## (111)-oriented BiPdTe surface in No. 198, top layer half a plane of Bi, then Te and, on the other side, top layer half a plane of Bi, then 3 Te
r2SCAN+rVV10 results
average surface energy: 0.89 J m⁻²
mean surface stress (f_xx + f_yy)/2 (tension positive): 1.0 N/m

## La3Cu3Bi4 in I-43d, La vacancy
r2SCAN+rVV10 with HSE06 band edges results
(−/0) thermodynamic transition level above the valence band edge: 0.06 eV
(−/0) thermodynamic transition level below the conduction band edge: 0.48 eV
(2−/−) thermodynamic transition level above the valence band edge: 0.17 eV
(2−/−) thermodynamic transition level below the conduction band edge: 0.36 eV
(3−/2−) thermodynamic transition level above the valence band edge: 0.23 eV
(3−/2−) thermodynamic transition level below the conduction band edge: 0.30 eV

## NiSi (nickel monosilicide) in No. 62, Co–vacancy pair moving on the Ni sublattice, orthorhombic
r²SCAN results
migration energy along [0 1 0]: 2.72 eV
energy of the highest saddle point for an impurity jump: 2.72 eV
upper bound for the barrier height of long-range 3-D migration: 2.97 eV

## C6H3N2SBr in P-1, C vacancy, site 2i at 0.19 0.26 0.09, in equilibrium with the phases into which the crystal would decompose
r2SCAN+rVV10 with HSE06 band edges results
remark: further charges may be stable
E_f(q = 0, E_F = E_VBM): 0.45 eV

## (100)-oriented Ge₂SiS₄ surface in No. 14, top layer Ge, then S, from the bulk band edges
r2SCAN+rVV10 results
electron affinity χ: 3.3 eV

## scheelite-type barium molybdate(VI), (110) surface plane, top layer O, then O
r²SCAN results
energy of occupied surface states above the valence band maximum: 0.47 eV
azimuthally averaged tensile surface stress: 0.7 N/m

## (001)-oriented CaMnSn surface in No. 129, top layer Ca, then Sn, from the bulk band edges
r²SCAN results
ionization potential: 2.6 eV

## (101̄4)-oriented KGdS₂ surface in No. 166, top layer S, then KGd, from the bulk band edges
HSE06 results
electron affinity χ: 2.2 eV

## Zn₃BeTe₄ in No. 215, H at an interstitial site
DD-RSH-CAM results
(−/+) thermodynamic transition level above the valence band edge: 1.06 eV
(−/+) thermodynamic transition level below the conduction band edge: 2.10 eV

## LuNi4Cd in F-43m, (100) surface, ending in half a plane of Lu over 2 Ni
r²SCAN results
Δz of surface Lu (positive away from the slab center): -0.26 Å

## (110)-oriented Y₂MgSi₂ surface in No. 127, top layer 2 Mg, then Y and, on the other side, top layer Y, then Si
r²SCAN results
average surface energy: 1.52 J m⁻²
mean surface stress (f_xx + f_yy)/2 (tension positive): 0.9 N/m

## Sc₄In₂O₉ in No. 165, native O interstitial, in the growth limit that most favours this defect
r2SCAN with HSE06 band edges results
E_f(q = +2, E_F = E_VBM): 1.16 eV
E_f(q = +1, E_F = E_VBM): 1.52 eV
E_f(q = 0, E_F = E_VBM): 2.40 eV
E_f(q = -1, E_F = E_VBM): 5.45 eV
E_f(q = -2, E_F = E_VBM): 8.03 eV

## orthorhombic Y₂TiO₅, Mg incorporated on the Y sublattice, Wyckoff site 4c, atomic coordinates 0.12, 0.25, 0.22
r2SCAN with HSE06 band edges results
no. of unpaired electrons for defect charge +2: 1
no. of unpaired electrons for defect charge +1: 0.00
no. of unpaired electrons for defect charge 0: 1
no. of unpaired electrons for defect charge -1: 0.00

## (110)-oriented NaEu(C₂O₄)(SO₃)·3H₂O surface in No. 2, top layer O (out of OH₂), then H, OS, O, 2 H (out of OH₂) and H
r2SCAN+rVV10 results
azimuthally averaged tensile surface stress: -0.3 N/m

## (001)-oriented CaCuSn₃ surface in No. 65, top layer CaSn, then CuSn₂
r²SCAN results
work function φ: 3.1 eV

## (100)-oriented Ag₂GeTeS₂ surface in No. 44, top layer Ag₂GeTeS₂, then Ag₂GeTeS₂, from the bulk band edges
r2SCAN+rVV10 results
ionization potential: 5.3 eV

## (101̄1)-oriented La₆SbO₁₂ surface in No. 148, top layer O, then LaO
r²SCAN results
surface energy: 0.9 J m⁻²

## HgCd2SeS2 in Cmc21, (100) surface, ending in CdS over CdS, from the bulk band edges
HSE06 results
ionization potential: 6.4 eV

## Sr₂MgTeO₆ in No. 12, Li incorporated on the Sr sublattice
r2SCAN with HSE06 band edges results
no. of unpaired electrons for defect charge +2: 1
no. of unpaired electrons for defect charge +1: 0.00
no. of unpaired electrons for defect charge 0: 1
no. of unpaired electrons for defect charge -1: 0.00

## HfSiO₄ (hafnium(IV) silicate), Alᵢ migration, zircon-type, +3 charge state
HSE06 results
remark: this method missed its lab check
migration energy along the [0 0 1] direction: 0.56 eV

## HfO2 in Pca21, Al on Hf's site next to Y on Hf's site
HSE06 results
metastable (−/0) thermodynamic transition level above the valence band edge: 1.69 eV
metastable (−/0) thermodynamic transition level below the conduction band edge: 4.40 eV
metastable (2−/−) thermodynamic transition level above the valence band edge: 1.26 eV
metastable (2−/−) thermodynamic transition level below the conduction band edge: 4.82 eV

## (011̄2)-oriented BaNi₃V₂O₈(OH)₂ surface in No. 166, top layer H, then half a plane of Ni and O, from the bulk band edges
r2SCAN+U results
ionization potential: 5.5 eV

## Ba3Ru2O7 in I4/mmm, (101) surface, ending in half a plane of Ba over O, Ba and O
r²SCAN results
magnetic moment within the atomic spheres of the uppermost Ru atoms: 1.73 μB

## Mg₂TiO₄ (dimagnesium titanate) in No. 91, vacant Ti site
r2SCAN with HSE06 band edges results
remark: further charges may be stable
no. of unpaired electrons for defect charge -2: 2
no. of unpaired electrons for defect charge -3: 1
no. of unpaired electrons for defect charge -4: 0.00